Q: What does LC-ωPBE-D3(BJ)/SMD//B3LYP-D4 with no outer waters give for the aqueous conversion of [Ti(C2H7O7P2)(OH)(H2O)3]²⁺ (octahedral, singlet, ligand bound by 2 phosphoryl O, protonated at alcohol O and phosphoryl O ×3) to [Ti(C2H6O7P2)(H2O)5]²⁺ (pentagonal bipyramidal, singlet, ligand bound by 2 phosphoryl O, protonated at alcohol O and phosphoryl O ×2) (balanced by liquid water; ligand, in any protonation state: 1-hydroxyethane-1,1-diphosphonate) (remark: not checked against measurements)?
A: The standard Gibbs energy change at 25 °C is 54.3 kJ/mol.

Task: estimate the LC-ωPBE-D3(BJ)/SMD//B3LYP-D4 with no outer waters result for the aqueous conversion of [In(CH3N5)(OH)(H2O)4]²⁺ (octahedral, singlet, ligand bound by 1 ring N, protonated at ring N) to [In(CH3N5)(OH)(H2O)5]²⁺ (pentagonal bipyramidal, singlet, ligand bound by 1 ring N, protonated at ring N) (balanced by liquid water; ligand, in any protonation state: 5-aminotetrazolate) (remark: not checked against measurements).
Answer: standard Gibbs energy change at 25 °C 29.3 kJ/mol

Task: estimate the ωB97M-V/SMD//B3LYP-D4 with no outer waters result for the aqueous conversion of [Si(C4H4O5)(OH)2(H2O)] (trigonal bipyramidal, singlet, ligand bound by 1 alcohol O and 1 carboxyl O, protonated at carboxyl O) to [Si(C4H5O5)(OH)3] (tetrahedral, singlet, ligand bound by 1 alcohol O, protonated at carboxyl O ×2) (balanced by liquid water; ligand, in any protonation state: L-malate) (remark: not checked against measurements).
Answer: standard Gibbs energy change at 25 °C -9.5 kJ/mol

Q: What does LC-ωPBE-D3(BJ)/SMD//B3LYP-D4 with no outer waters give for the aqueous conversion of [Hf(C2H4NO2)(OH)4]⁻ (distorted octahedral, singlet, ligand bound by 1 amine N and 1 carboxyl O) to [Hf(C2H4NO2)(OH)4(H2O)]⁻ (octahedral, singlet, ligand bound by 1 carboxyl O) (balanced by liquid water; ligand, in any protonation state: glycinate) (remark: not checked against measurements)?
A: The standard Gibbs energy change at 25 °C is 30.1 kJ/mol.

Task: estimate the PBE0-D3(BJ)/SMD//B3LYP-D4 with no outer waters result for the aqueous conversion of [Fe(CN)3(H2O)3] (octahedral, doublet, ligand bound by 3 C) to [Fe(CN)3(H2O)3] (octahedral, sextet, ligand bound by 3 C) (ligand, in any protonation state: cyanide) (remark: not checked against measurements).
Answer: standard Gibbs energy change at 25 °C 13.4 kJ/mol

Q: What does ωB97M-V/SMD//B3LYP-D4 with no outer waters give for the aqueous conversion of [Hf(C3H2O4)(OH)3(H2O)]⁻ (distorted octahedral, singlet, ligand bound by 2 carboxyl O) to [Hf(C3H2O4)(OH)3]⁻ (trigonal bipyramidal, singlet, ligand bound by 2 carboxyl O) (balanced by liquid water; ligand, in any protonation state: malonate) (remark: not checked against measurements)?
A: The standard Gibbs energy change at 25 °C is 19.7 kJ/mol.

Task: estimate the PBE0-D3(BJ)/SMD//B3LYP-D4 with no outer waters result for the aqueous conversion of [MoO2(C6H5O2)2] (distorted octahedral, singlet, ligand bound by 2 phenolic O and 2 phenolic OH, protonated at coordinated phenolic O ×2) to [MoO2(C6H5O2)(C6H6O2)(OH)] (octahedral, singlet, ligand bound by 1 phenolic O and 2 phenolic OH, protonated at coordinated phenolic O ×2 and phenolic O) (balanced by liquid water; ligand, in any protonation state: catecholate) (remark: not checked against measurements).
Answer: standard Gibbs energy change at 25 °C 20.3 kJ/mol

Task: estimate the LC-ωPBE-D3(BJ)/SMD//B3LYP-D4 with no outer waters result for the aqueous conversion of [Cu(C6H12NO4)(H2O)] (roughly tetrahedral, singlet, ligand bound by 1 alcohol OH, 1 amine N and 1 carboxyl O, protonated at alcohol O and coordinated alcohol O) to [Cu(C6H12NO4)] (seesaw, singlet, ligand bound by 2 alcohol OH, 1 amine N and 1 carboxyl O, protonated at coordinated alcohol O ×2) (balanced by liquid water; ligand, in any protonation state: bicinate) (remark: not checked against measurements).
Answer: standard Gibbs energy change at 25 °C 13.7 kJ/mol

Q: What does r²SCAN-D4/SMD//B3LYP-D4 with no outer waters give for the aqueous conversion of [Cr(C2H4O7P2)(H2O)4]⁻ (octahedral, quartet, ligand bound by 2 phosphoryl O, protonated at alcohol O) to [Cr(C2H4O7P2)(H2O)3]⁻ (octahedral, quartet, ligand bound by 1 alcohol O and 2 phosphoryl O, protonated at phosphoryl O) (balanced by liquid water; ligand, in any protonation state: 1-hydroxyethane-1,1-diphosphonate) (remark: not checked against measurements)?
A: The standard Gibbs energy change at 25 °C is 3.3 kJ/mol.

Q: What does PBE0-D3(BJ)/SMD//B3LYP-D4 with no outer waters give for the aqueous conversion of [Mo(OH)3(H2O)3]⁺ (distorted octahedral, triplet) to [MoO(OH)(H2O)4]⁺ (octahedral, singlet) (liquid water as the balancing species) (remark: not checked against measurements)?
A: The standard Gibbs energy change at 25 °C is 23.1 kJ/mol.

Q: What does ωB97M-V/SMD//B3LYP-D4 with no outer waters give for the aqueous conversion of [Ga(NO2)(H2O)5]²⁺ (octahedral, singlet, ligand bound by 1 O) to [Ga(NO2)(H2O)4]²⁺ (capped octahedral, singlet, ligand bound by 1 N and 2 O) (balanced by liquid water; ligand, in any protonation state: nitrite) (remark: not checked against measurements)?
A: The standard Gibbs energy change at 25 °C is 8.0 kJ/mol.

Q: What does ωB97M-V/SMD//B3LYP-D4 with no outer waters give for the aqueous conversion of [Cu(C2O4)(H2O)]⁻ (distorted T-shaped, singlet, ligand bound by 2 carboxyl O) to [Cu(C2O4)(H2O)2]⁻ (T-shaped, singlet, ligand bound by 1 carboxyl O) (balanced by liquid water; ligand, in any protonation state: oxalate) (remark: not checked against measurements)?
A: The standard Gibbs energy change at 25 °C is 24.4 kJ/mol.

Task: estimate the r²SCAN-D4/SMD//B3LYP-D4 with no outer waters result for the aqueous conversion of [Ga(C6H5O7)(OH)(H2O)2]⁻ (octahedral, singlet, ligand bound by 1 alcohol O and 2 carboxyl O, protonated at carboxyl O) to [Ga(C6H6O7)(OH)2]⁻ (tetrahedral, singlet, ligand bound by 1 alcohol O and 1 carboxyl O, protonated at carboxyl O ×2) (balanced by liquid water; ligand, in any protonation state: citrate) (remark: not checked against measurements).
Answer: standard Gibbs energy change at 25 °C 15.7 kJ/mol

Q: What does PBE0-D3(BJ)/SMD//B3LYP-D4 with no outer waters give for the aqueous conversion of [Bi(NH2OH)(H2O)7]³⁺ (dodecahedral, singlet, ligand bound by 1 O on N, protonated at amine N) to [Bi(NH2OH)(H2O)6]³⁺ (pentagonal bipyramidal, singlet, ligand bound by 1 O on N, protonated at amine N) (balanced by liquid water; ligand, in any protonation state: hydroxylamine) (remark: not checked against measurements)?
A: The standard Gibbs energy change at 25 °C is 6.6 kJ/mol.

Q: What does r²SCAN-D4/SMD//B3LYP-D4 with no outer waters give for the aqueous conversion of [Co(CH3S)(H2O)5]⁺ (octahedral, quartet, ligand bound by 1 thiol S) to [Co(CH3S)(H2O)4]⁺ (trigonal bipyramidal, quartet, ligand bound by 1 thiol S) (balanced by liquid water; ligand, in any protonation state: methanethiolate) (remark: not checked against measurements)?
A: The standard Gibbs energy change at 25 °C is 2.3 kJ/mol.

Task: estimate the PBE0-D3(BJ)/SMD//B3LYP-D4 with no outer waters result for the conversion of singlet octahedral [InF2(H2O)4]⁺ to singlet trigonal bipyramidal [InF2(H2O)3]⁺ in aqueous solution (liquid water as the balancing species) (remark: not checked against measurements; a structure keeps a stray imaginary mode).
Answer: standard Gibbs energy change at 25 °C 24.0 kJ/mol